GaN3Sr3 in P63/m, No. 176 by r2SCAN meta-GGA → Sr-projected mean phonon frequency 135 1/cm, Ga-projected mean phonon frequency 215 1/cm, N-projected mean phonon frequency 394 1/cm
GaInO5Sr2 in Cmc21, No. 36 by r2SCAN meta-GGA → Sr-projected mean phonon frequency 150 1/cm, In-projected mean phonon frequency 170 1/cm, Ga-projected mean phonon frequency 242 1/cm, O-projected mean phonon frequency 395 1/cm
Sb2(PO4)3 in R-3 by r2SCAN meta-GGA → Sb-projected mean phonon frequency 208 1/cm, P-projected mean phonon frequency 639 1/cm, O-projected mean phonon frequency 498 1/cm
MnH2CPO6 in C2/m by r2SCAN+U → Mn-projected mean phonon frequency 182 1/cm, H-projected mean phonon frequency 1596 1/cm, C-projected mean phonon frequency 976 1/cm, P-projected mean phonon frequency 635 1/cm, O-projected mean phonon frequency 505 1/cm
cubic Rb2GeF6 in Fm-3m by r2SCAN meta-GGA → Rb-projected mean phonon frequency 78 1/cm, Ge-projected mean phonon frequency 309 1/cm, F-projected mean phonon frequency 309 1/cm
NaFeAs (sodium iron arsenide) in P4/nmm, No. 129 by r2SCAN meta-GGA → Na-projected mean phonon frequency 163 1/cm, Fe-projected mean phonon frequency 181 1/cm, As-projected mean phonon frequency 157 1/cm
S2TeZr in P21/m, No. 11 by r2SCAN+rVV10 → average phonon wavenumber 195 1/cm, Debye temperature from the mean phonon frequency 375 K, maximum phonon gap width Δω_max 0 1/cm, vibrational zero-point energy 36.3 meV/atom, specific heat at constant volume at 298 K 0.323 J/g·K
In2Mg5 in Ibam, No. 72 by r2SCAN meta-GGA → Mg-projected mean phonon frequency 177 1/cm, In-projected mean phonon frequency 91 1/cm
fluoro-tremolite Ca2F2Mg5O22Si8 by r2SCAN meta-GGA → Ca-projected mean phonon frequency 214 1/cm, Mg-projected mean phonon frequency 344 1/cm, Si-projected mean phonon frequency 598 1/cm, O-projected mean phonon frequency 527 1/cm, F-projected mean phonon frequency 299 1/cm
GeSi in P-6m2, No. 187 by r2SCAN meta-GGA → Ge-projected mean phonon frequency 190 1/cm, Si-projected mean phonon frequency 337 1/cm
B6GaO18ScSr6 in R-3, No. 148 by r2SCAN meta-GGA → Sr-projected mean phonon frequency 140 1/cm, Sc-projected mean phonon frequency 274 1/cm, Ga-projected mean phonon frequency 236 1/cm, B-projected mean phonon frequency 899 1/cm, O-projected mean phonon frequency 477 1/cm
BaBi2O4 in C2/m by r2SCAN+rVV10 → Ba-projected mean phonon frequency 103 1/cm, Bi-projected mean phonon frequency 111 1/cm, O-projected mean phonon frequency 359 1/cm